PBE run on LuLaRu₆Si₄ (No. 191), 4.5 GPa finished: electronic density of states near the Fermi level (within about 0.4 eV) = 0.820 states/eV per atom